When gaseous TiMe2 (name: dimethyltitanium) is calculated with PBE0-D3(BJ)//ωB97X-D3(BJ) (remark: not checked against measurements), the vertical IP is 6.84 eV, the adiabatic ionization potential is 6.68 eV, the vertical electron affinity is 0.41 eV, the EA_adiab is 0.46 eV and the vertical detachment energy (VDE) of the anion is 0.46 eV.
When gaseous Ir(chd) (name: (1,3-cyclohexadiene)iridium) is calculated with B2GP-PLYP-D3(BJ)//ωB97X-D3(BJ) (remark: not checked against measurements), the vertical IP is 6.15 eV, the adiabatic ionization potential is 5.98 eV, the vertical electron affinity is 0.48 eV, the EA_adiab is 0.65 eV and the vertical detachment energy (VDE) of the anion is 0.72 eV.
When gaseous Zn(NCO)2 (name: bis(isocyanato)zinc) is calculated with r2SCAN-D4//ωB97X-D3(BJ) (remark: not checked against measurements), the vertical IP is 10.07 eV, the adiabatic ionization potential is 10.12 eV, the vertical electron affinity is 0.32 eV, the EA_adiab is 1.37 eV and the vertical detachment energy (VDE) of the anion is 2.75 eV.
When gaseous TiCp2 (name: bis(cyclopentadienyl)titanium) is calculated with B2GP-PLYP-D3(BJ)//ωB97X-D3(BJ) (remark: not checked against measurements), the vertical IP is 5.78 eV and the adiabatic ionization potential is 5.68 eV.
When gaseous SeEt2 (name: diethylselenium) is calculated with r2SCAN-D4//ωB97X-D3(BJ) (remark: this method's mean absolute error is over its lab check's limit), the vertical IP is 7.98 eV.
When gaseous CMe2 (name: dimethylcarbon) is calculated with CCSD(T)//ωB97X-D3(BJ) (remark: not checked against measurements; a ground state's spin is unsure), the vertical IP is 8.38 eV and the adiabatic ionization potential is 7.66 eV.
When gaseous GeCl3(OSiH3) (name: trichloro(siloxy)germane) is calculated with PBE0-D3(BJ)//ωB97X-D3(BJ) (remark: not checked against measurements), the vertical IP is 11.09 eV, the vertical electron affinity is 0.44 eV, the EA_adiab is 1.83 eV and the vertical detachment energy (VDE) of the anion is 3.58 eV.
When gaseous WCl2Br2 (name: dibromodichlorotungsten) is calculated with ωB97M-V//ωB97X-D3(BJ) (remark: not checked against measurements), the vertical IP is 8.33 eV, the adiabatic ionization potential is 8.11 eV, the vertical electron affinity is 1.79 eV, the EA_adiab is 2.39 eV and the vertical detachment energy (VDE) of the anion is 2.95 eV.
We ran r2SCAN-D4//ωB97X-D3(BJ) on gaseous SiMe(OEt) (name: ethoxo(methyl)silicon) (remark: not checked against measurements) and found that its vertical IP is 8.02 eV and its adiabatic ionization potential is 7.54 eV.
When gaseous AlH(SMe) (name: hydrido(methanethiolato)aluminium) is calculated with CCSD(T)//ωB97X-D3(BJ) (remark: not checked against measurements), the vertical IP is 7.67 eV, the adiabatic ionization potential is 6.91 eV, the vertical electron affinity is 1.16 eV, the EA_adiab is 1.56 eV and the vertical detachment energy (VDE) of the anion is 1.86 eV.
When gaseous ZnMe(NEt2) (name: (diethylamido)(methyl)zinc) is calculated with r2SCAN-D4//ωB97X-D3(BJ) (remark: not checked against measurements), the vertical IP is 7.18 eV and the adiabatic ionization potential is 7.00 eV.
We ran r2SCAN-D4//ωB97X-D3(BJ) on gaseous RuH2F2 (name: difluorodihydridoruthenium) (remark: not checked against measurements) and found that its vertical IP is 10.53 eV, its adiabatic ionization energy (AIE) including structural rearrangement of the cation is 9.33 eV, its vertical electron affinity is 1.18 eV, its EA_adiab is 1.71 eV and its vertical detachment energy (VDE) of the anion is 2.16 eV.